DFT results

compound; space group; system; method; remark; specific surface energy [J/m2]; measured
In₂SnS; I4̄2d; (110) surface plane, 8.8 Å film; DFT (r2SCAN); -; 0.41; -
ScRhAs; P6̄2m; (101̄0) surface plane, 22.7 Å film; HSE03; doubtful: it includes the strain energy of another functional's geometry; 1.65; -
YNiGe₃; Cmmm; (100) surface plane, 6.1 Å film; hybrid DFT (HSE06); doubtful: it includes the strain energy of another functional's geometry; 1.30; -
Ca2Mg5Y; I4/mmm; (100) surface, 13.3 Å film; PET-OMAD-S (machine-learned potential); -; 0.64; -
TaRhSi; Pnma; (001) surface plane, 10.9 Å film; DFT (PBEsol); -; 3.16; -
LaIrPtSi₂; P4/nmm; (100) surface plane, 6.3 Å film; vdW-DF-cx; doubtful: it includes the strain energy of another functional's geometry; 1.95; -
In₄GaNAs₄; I4̄; (100) surface plane, 13.6 Å film; DFT (PBEsol); -; 0.87; -
Pd₄Au₃Sn₂; C2/m; (010) surface plane, 4.1 Å film; PET-OMat-S (machine-learned potential); -; 0.95; -
Zr₅TiC₆; C2/m; (100) surface plane, 20.8 Å film; hybrid DFT (HSE06); doubtful: it includes the strain energy of another functional's geometry; 1.61; -
SrCd₂; Imma; (110) surface plane, 8.5 Å film; WC; -; 0.95; -
Ca3Pd2Sn3; C2/m; (010) surface, 9.2 Å film; DFT (PBEsol); doubtful: the cells may differ in a second way, such as a distortion that only some of them made, so their differences needn't come from the stated change; 0.98; -
Pd3Cu; P63/mmc; (0001) surface, 6.7 Å film; PBEsol+SOC; -; 1.62; -
D024 ZrPt₃; -; (0001) surface plane, 20.8 Å film; DFT (r2SCAN); -; 1.99; -
La₂YNi; Pnma; (001) surface plane, 9.4 Å film; HISS; doubtful: it includes the strain energy of another functional's geometry; 0.93; -
Rb₂O; R3̄m; (112̄0) surface plane, 4.2 Å film; AM05; doubtful: the cells may differ in a second way, such as a distortion that only some of them made, so their differences needn't come from the stated change; 0.16; -
orthorhombic MoB; -; (100) surface plane, 9.4 Å film; DFT (PBEsol); -; 4.09; -
Y₂PdGa; Fm3̄m; (110) surface plane, 5.0 Å film; MACE-MPA-0 (machine-learned potential); -; 0.86; -
AuAsTe; Pnma; (010) surface plane, 9.0 Å film; DFT (r2SCAN); doubtful: it includes the strain energy of another functional's geometry; 0.18; -
ZnTe; P63mc; (10-10) surface, 11.1 Å film; PET-OMat-S+D3(BJ) (machine-learned potential); -; 0.51; ZnTe (F-43m): surface energy 0.56 J/m² ((110) face, fracture energy, fracture experiments)
W₂MoSiC₄; P3m1; (112̄0) surface plane, 6.2 Å film; DFT (r2SCAN); doubtful: the cells may differ in a second way, such as a distortion that only some of them made, so their differences needn't come from the stated change; 1.54; -
Cd₂OS; Cmc2₁; (110) surface plane, 3.5 Å film; r2SCAN+SOC; doubtful: it includes the strain energy of another functional's geometry; 0.41; -
Pt₆Ni₅Si; Cmmm; (010) surface plane, 5.8 Å film; DFT (LDA); doubtful: it includes the strain energy of another functional's geometry; 2.83; -
CrMoCN; P3̄m1; (112̄0) surface plane, 4.1 Å film; hybrid DFT (HSE06); doubtful: it includes the strain energy of another functional's geometry; 3.17; -
ScNb₂B₄; Immm; (010) surface plane, 8.4 Å film; HISS; doubtful: it includes the strain energy of another functional's geometry; 4.26; -
La5PtZn4; P4/mmm; (110) surface, 10.4 Å film; hybrid DFT (HSE06); doubtful: it includes the strain energy of another functional's geometry; 0.80; -
MgCd₄O₅; I4/mmm; (110) surface plane, 4.6 Å film; hybrid DFT (HSE06); -; 0.60; -
LaSc₂Ga₄; Immm; (100) surface plane, 10.2 Å film; hybrid DFT (HSE06); doubtful: it includes the strain energy of another functional's geometry; 1.41; -
Ga2BN2P; Imm2; (100) surface, 4.8 Å film; DFT (r2SCAN); -; 1.37; -
KPbF₂Br; Cmcm; (100) surface plane, 11.9 Å film; DFT (PBEsol); -; 0.31; -
Rh₄Ni₅; I4/mmm; (100) surface plane, 15.5 Å film; DFT (PBEsol); -; 2.82; -
RhCoCuAl₃; Amm2; (010) surface plane, 4.1 Å film; MS-B86bl; doubtful: it includes the strain energy of another functional's geometry; 1.78; -
MoIr₃Al₂; P4/mmm; (110) surface plane, 8.1 Å film; DFT (LDA); doubtful: it includes the strain energy of another functional's geometry; 2.96; -